Simulation summary

Formula; Method; Remark; Result
a-B60N30C10 (density 2.279 g/cm³); r2SCAN+rVV10; "a learned potential made the glass; this method failed its lab check; its conductivities tend to be low"; "thermal conductivity (Allen-Feldman, 100 K) 0.421 W m⁻¹ K⁻¹; thermal conductivity (Allen-Feldman, 150 K) 0.746 W m⁻¹ K⁻¹; thermal conductivity (Allen-Feldman, 200 K) 1.06 W m⁻¹ K⁻¹; thermal conductivity (Allen-Feldman, 250 K) 1.34 W m⁻¹ K⁻¹; thermal conductivity (Allen-Feldman, 400 K) 1.90 W m⁻¹ K⁻¹; thermal conductivity (Allen-Feldman, 500 K) 2.12 W m⁻¹ K⁻¹"
a-Ge34Te23Se43 (at.%); r2SCAN+rVV10; "a learned potential made the glass; this method failed its lab check; its conductivities tend to be low"; thermal conductivity (Allen-Feldman, 600 K) 0.141 W m⁻¹ K⁻¹
a-(Al2O3)0.5(Sc2O3)0.318(SiO2)0.182; r2SCAN+rVV10; "a learned potential made the glass; this method failed its lab check; its conductivities tend to be low"; thermal conductivity (Allen-Feldman, 600 K) 1.50 W m⁻¹ K⁻¹
a-Hf₀.₅Si₀.₂₃Lu₀.₁₆Al₀.₁₁Ox; r2SCAN+rVV10; "a learned potential made the glass; this method failed its lab check; its conductivities tend to be low"; "thermal conductivity (Allen-Feldman, 100 K) 0.324 W m⁻¹ K⁻¹; thermal conductivity (Allen-Feldman, 150 K) 0.442 W m⁻¹ K⁻¹; thermal conductivity (Allen-Feldman, 200 K) 0.533 W m⁻¹ K⁻¹; thermal conductivity (Allen-Feldman, 250 K) 0.601 W m⁻¹ K⁻¹; thermal conductivity (Allen-Feldman, 400 K) 0.716 W m⁻¹ K⁻¹; thermal conductivity (Allen-Feldman, 500 K) 0.753 W m⁻¹ K⁻¹"
a-La0.73Hf0.27O1.49N0.1; r2SCAN+rVV10; "a learned potential made the glass; this method failed its lab check; its conductivities tend to be low"; thermal conductivity (Allen-Feldman, 600 K) 0.824 W m⁻¹ K⁻¹
a-(SiO2)0.58(CaO)0.42; r2SCAN+rVV10; "a learned potential made the glass; this method failed its lab check; its conductivities tend to be low"; "thermal conductivity (Allen-Feldman, 100 K) 0.461 W m⁻¹ K⁻¹; thermal conductivity (Allen-Feldman, 150 K) 0.619 W m⁻¹ K⁻¹; thermal conductivity (Allen-Feldman, 200 K) 0.720 W m⁻¹ K⁻¹; thermal conductivity (Allen-Feldman, 250 K) 0.789 W m⁻¹ K⁻¹; thermal conductivity (Allen-Feldman, 400 K) 0.906 W m⁻¹ K⁻¹; thermal conductivity (Allen-Feldman, 500 K) 0.947 W m⁻¹ K⁻¹"
a-SiO2–CaO (87 mol% SiO2, 13 mol% CaO); r2SCAN+rVV10; "a learned potential made the glass; this method failed its lab check; its conductivities tend to be low"; thermal conductivity (Allen-Feldman, 600 K) 1.07 W m⁻¹ K⁻¹
a-Zr0.37La0.36Hf0.27O1.56N0.17; r2SCAN+rVV10; "a learned potential made the glass; this method failed its lab check; its conductivities tend to be low"; thermal conductivity (Allen-Feldman, 600 K) 0.889 W m⁻¹ K⁻¹